First-principles data

PBEsol on HSE06 geometries gives O on P's site next to a vacancy of Ga in zinc-blende GaP (F-43m) (charge 0, spin 1, about C3v symmetry, nucleus: P with 4 Ga at 2.36 to 2.37 Å, 3.91 Å from the atom with the most spin, mean of 3 alike) (remark: the isotropic part lacks core polarization; in a test radical the isotropic part was over 25% off the all-electron value) a ³¹P isotropic hyperfine interaction a_iso of 10.7 MHz and a dipolar ³¹P hyperfine coupling T (A∥ = A_iso + 2T) of 7.10 MHz.

hybrid DFT (HSE06) gives a substitutional Pb impurity at the Zr site (PbZr) in monoclinic ZrO₂ (charge -1, spin 1/2, about C1 symmetry, nucleus: O with 3 Zr at 2.13 to 2.23 Å and 1 Pb at 2.38 Å, 2.38 Å from the atom with the most spin) (remark: this charge is never the stable one) a smallest-magnitude principal value of the ¹⁷O hyperfine tensor of -22.5 MHz, a ¹⁷O A-tensor eigenvalue of intermediate magnitude of -22.5 MHz, a largest-magnitude principal value of the ¹⁷O hyperfine tensor of -55.0 MHz and a core contribution to the ¹⁷O Fermi contact term of 8.71 MHz.

HISS gives a substitutional Al impurity paired with a substitutional Se impurity (AlSi–SeSi) in diamond cubic Si (Fd-3m) (total spin moment of 0 μB in the +1 charge state and 1 μB in the 0 charge state) (remark: such values missed their lab check) a vertical emission energy for radiative electron capture at charge state +1 of 0.17 eV, a vertical excitation energy from the defect level to the CBM, initial charge state 0 of 0.26 eV, a vertical optical emission energy, defect to valence band, charge 0 before capture of 1.15 eV and an E_opt (vertical), hole photoionization to the valence band from charge +1 of 1.25 eV.

r2SCAN+rVV10 predicts that the band of the Si-O stretch of OH bonded to Si (mixed with the bend of OH bonded to Si; motion of the slab's own bonds; the higher in wavenumber of 2 such; 2 modes per cell) at the reacting site after the step O-Ru(C5H5)* + H2O + H2O → O-Ru(OH)* + CpH + H2O (earlier: RuCp2 binds at O-H and loses Cp as CpH) on α-cristobalite SiO2(101) with 4.9 single silanols per nm² (1.6 nm² cell) (remark: such values missed their lab check in r2SCAN+rVV10; the product may have lower forms) has a harmonic frequency ω of the band's lowest-frequency mode of 943 cm^-1 and a highest harmonic frequency in the band of 958 cm^-1.

HSE06 on r2SCAN geometries predicts that an O atom (neighbours In at 2.06 Å (which has 4 O), In at 2.21 Å (6 O), In at 2.24 Å (5 O), In at 2.25 Å (6 O); 2.52 Å from the defect) at an O vacancy (charge +2; the missing O was bonded to 3 In and 1 Zn; nearest metals Zn at 2.2 Å, In at 2.4 Å, In at 2.5 Å, In at 2.6 Å and In at 3.0 Å) in amorphous In-Ga-Zn oxide (In:Ga:Zn = 5:1:3) (remark: such values missed their lab check; a learned potential made the glass) has a nuclear quadrupole coupling constant C_Q of ¹⁷O of -1.96 MHz and an asymmetry parameter of the nuclear quadrupole interaction of 0.64.

optB88-vdW//rev-vdW-DF2 gives CH₃O/Ru(10-15) with 1.8 EtCp nm⁻² preadsorbed (1.69 nm² of surface per periodic cell) (remark: the same calculation in rev-vdW-DF2 missed its lab check on clean surfaces; the clean surface's cell may differ in width) an adsorption energy relative to that on the clean surface (positive = destabilized) of 0.09 eV.

RPBE//r2SCAN+rVV10 predicts that the reaction YCl3(en)* + 3 H* (on O) → Y vacancy holding 3 H + YCl3(en)(g) (en = ethylenediamine) at a top Y atom (originally bonded to 5 O) on clean Y₂O₃(111), bixbyite (D5_3) structure (simulation cell with a 1.94 nm² cross-section parallel to the surface) (remark: not checked against measurements; a state may be metastable) has an energy required for desorption of the etch product of 3.34 eV.

BEEF-vdW on rev-vdW-DF2 geometries gives an ordered monolayer of the thiol C12H26S (R-SH → RS* + ½ H2, R = dodecyl) on pristine (001) surface of β-Mo₂N (2-molecule cell, 3.69 molecules/nm²) (remark: this kind of calculation missed its lab check; r2SCAN+rVV10's magnetism here may be an artefact; such changes were mostly too negative) a work function difference (coated minus uncoated) of -0.70 eV.

DFT (r2SCAN) gives a Ga atom (bonded to 4 O; 3.12 Å from the defect) at interstitial H (charge -1; as a hydroxyl; nearest metals Ga at 2.5 Å, Ga at 2.6 Å, Ga at 3.1 Å, Ga at 3.1 Å and Ga at 3.2 Å) in a-Ga₂O₃ (remark: not checked against measurements; a learned potential made the glass; metals trap two of the electrons; includes a lasting rearrangement of the glass; without the cell's charged background, about 0.2 eV higher per unit of positive charge; with the core hole its sign may differ) an initial-state Ga 1s core-level shift (CLS) from the mean Ga binding energy in the defect-free film of -0.20 eV and an initial-state Ga 1s core-level binding energy shift relative to the same atom in the defect-free structure of 0.04 eV.

G0W0@ωB97X-D3(BJ)//ωB97X-D3(BJ) predicts that gaseous ZnEt(NHtBu) (name: (tert-butylamido)(ethyl)zinc) (remark: not checked against measurements) has a negative of the energy of occupied level 2 relative to vacuum, counted from the highest, degenerate levels grouped of 9.6 eV, a negative of the energy of occupied level 3 relative to vacuum, counted from the highest, degenerate levels grouped of 11.2 eV, a negative of the energy of occupied level 4 relative to vacuum, counted from the highest, degenerate levels grouped of 11.9 eV, a negative of the energy of occupied level 5 relative to vacuum, counted from the highest, degenerate levels grouped of 12.0 eV, a negative of the energy of occupied level 6 relative to vacuum, counted from the highest, degenerate levels grouped of 12.3 eV and a negative of the energy of occupied level 7 relative to vacuum, counted from the highest, degenerate levels grouped of 12.6 eV.

r2SCAN+rVV10 predicts that zinc-blende-type GaN alloyed with Li and Ti at cation fractions of 8.33% and 16.7%, respectively (relaxed lattice parameters and positions (zero stress), one Ga₃₆Ti₈Li₄N₄₈ SQS, no configurational averaging) has an effective coordination of N atoms of 3.9 and an average bond length of N of 1.945 Å.

r2SCAN on HSE06 geometries predicts that a substitutional Ti impurity at the Hf site paired with an O-site vacancy (TiHf–VO) in o-HfO₂ (Pca2₁) (charge -2, spin 1, on the O site with 4 Hf at a mean 2.18 Å, about C1 symmetry, nucleus: O with 2 Hf at 2.04 Å and 1 Ti at 2.19 Å, 2.19 Å from the atom with the most spin) (remark: the electron may be partly the host's own) has an atomic spin population (Voronoi partitioning) of 0.025 electrons.

ωB97M-V//r2SCAN+rVV10 predicts that the ligand transfer F* + Ga(CH3)3 → CH3* + GaF(CH3)2, which hands CH3 to a top In atom (originally bonded to 6 F) on InF3(01-12) (1.17 nm² cell) (remark: r2SCAN+rVV10 missed its lab check on barriers; a higher saddle may lie on the way; a ligand has nearly transferred in the adsorbed state; the barrier may be largely the molecule's release from another site; the saddle may be that of another motion) has a forward activation barrier starting from the adsorbed reactant of 0.78 eV.

binary-encounter-Bethe (BEB) theory on G0W0 levels//ωB97X-D3(BJ) predicts that gaseous BH2Me (name: methylborane) (remark: not checked against measurements) has a total electron impact ionisation cross-section at 15 eV of 0.524 Å², a total electron impact ionisation cross-section at 20 eV of 2.01 Å², a total electron impact ionisation cross-section at 30 eV of 4.13 Å², a total electron impact ionisation cross-section at 50 eV of 5.71 Å², a total electron impact ionisation cross-section at 70 eV of 5.97 Å² and a total electron impact ionisation cross-section at 100 eV of 5.73 Å².

harmonic transition-state theory on optB88-vdW//rev-vdW-DF2 predicts that NH₃* dissociation into NH₂* + H* on the Mo(110) surface at an acac coverage of 2.3 nm⁻² (1.75 nm² cell, acac: acetylacetonate) (remark: the same calculation in rev-vdW-DF2 missed its lab check on clean surfaces' barriers; the layer rearranges into a lower form than its reference; the layer has a lower arrangement that the search missed) has a log10 of the site-normalized backward rate constant in s⁻¹ at unit coverages, 300 °C of 0.1.

ωB97X-D3(BJ) gives gaseous Pt(CO)2(PMe3) (name: dicarbonyl(trimethylphosphine)platinum) a central atom–ligand distance d(Pt–C) of 1.921 Å, a Pt–P interatomic distance of 2.308 Å, a C-Pt-C bond angle of 128 °, a smallest ∠(C–Pt–P) of 115 ° and a largest C–Pt–P bond angle of 117 °.

r2SCAN with HSE06 band edges predicts that a B interstitial (Bᵢ) in Aurivillius-phase SrBi₂Ta₂O₉ (Cmc2₁) (atoms exchanged with reservoirs of the pure elements) (remark: a lower state may be missing; not checked against measurements) has a formation energy (E_F = E_g/2) of -4.19 eV and a ground-state defect charge for E_F − E_V = E_g/2 of 3 e.

LAK on r2SCAN geometries gives F-43m BAs containing 5.7×10²⁰ cm⁻³ of C_As defects (1.56% of As sites) (neutral dopants in a periodic supercell, undoped r2SCAN lattice parameters, without SOC) (remark: not checked against measurements) a root-mean-square matrix element for hole scattering by dopants, multiplied by the cell volume, at wavevector transfer 0.57 Å⁻¹ and 0.35 eV from the band edge of 16 eV Å³.

DFT (r2SCAN) predicts that wurtzite-type GaN with calcium substituted on 12.5% and tin on 12.5% of the cation sites (zero stress, one Ga₃₆Ca₆Sn₆N₄₈ SQS supercell, coherent switching path through the planar layered-hexagonal structure) (remark: not checked against measurements) has a ΔE_sw (switching barrier) of 354.7 meV per formula unit, a total energy change on polarization reversal with the dopant configuration frozen of -2.6 meV per formula unit and a spontaneous polarization P_s (half the switched charge along c) of 121.8 μC cm⁻².

rev-vdW-DF2 gives the band of the O-H stretch of OH bonded to Ga and In (one mode per cell) at the reacting site before the step O-H* + MoO2Cl2 → O-MoO2Cl* + HCl on amorphous InGaZnO4 with 6.9 OH per nm² (1.2 nm² cell) (remark: not checked against measurements; one small patch, and a learned potential made the glass) a surface-normal component of the infrared intensity per cell of 11 km/mol.

PBE0-D3(BJ)//ωB97X-D3(BJ) gives the protolytic elimination of HF from NbF₃I₂ + HI to form NbF₂I₃ in the gas phase (remark: the same calculation in ωB97M-V missed its lab check on transition metals' reaction enthalpies) a molar reaction enthalpy Δ_rH at T = 298 K of 19.7 kJ mol⁻¹.

r2SCAN on r2SCAN+rVV10 geometries gives an N atom (in Cl5H5HfN3Si2; bonded to H, Si and Hf) of the adsorbed product of the step Hf-N-H* + Si2Cl6 → Hf-N-Si(SiCl3)Cl2* + HCl (earlier: HfCl4 binds at N-H and loses Cl as HCl, then NH3 replaces the grafted group's Cl with NH2, releasing HCl (three times); SiCl3 = trichlorosilyl) on β-Si₃N₄ (0001) facet functionalized with NH₂ at 6.0/nm² and NH at 6.0/nm² (surface concentration Γ = 0.67 nm⁻²) (remark: the product may have lower forms) a ground-state Bader charge of N of -1.74 e, a net Bader charge of the core-ionized nitrogen atom, core-hole charge included of -1.44 e and an extra electrons in the adsorbate's Bader volumes with the core hole relative to the ground state (overestimate of charge transfer) of 0.19.

RPBE//r2SCAN+rVV10 predicts that the reaction O-H* + WF6 → O-WF5* + HF (first ligand exchange) on α-Al₂O₃(0001) bearing 5.1 terminal OH and 5.1 bridging OH per nm² (hydroxylated) (calculated in a cell of 1.37 square nanometers) (remark: r2SCAN+rVV10 missed its lab check on barriers; a lower path may exist) has an E(TS) − E(adsorbed reactants) of 0.73 eV, an energy of the activated complex with the isolated reactants taken as zero of 0.96 eV, a ΔE‡_rev (adsorbed products → TS) of 1.29 eV and an overall activation energy (maximum energy increase from any state to any later state, including desorption) of 0.96 eV.

transition-state theory with Eckart tunneling on PW6B95-D3(BJ)//ωB97X-D3(BJ) predicts that the gas-phase ligand exchange Rh(acac)(cod) + BCl3 → Rh(cod)Cl + BCl2OC(CH3)(CHC(CH3)(O)) (acac: acetylacetonate, cod: 1,5-cyclooctadiene) (remark: not checked against measurements; overstated, as the saddle lies below the reactants) has a log10(k_∞/cm³ molecule⁻¹ s⁻¹) at 100 °C of -14.6, a log10(k_∞/cm³ molecule⁻¹ s⁻¹) at 200 °C of -14.7, a log10(k_∞/cm³ molecule⁻¹ s⁻¹) at 300 °C of -14.8 and a log10(k_∞/cm³ molecule⁻¹ s⁻¹) at 400 °C of -14.9.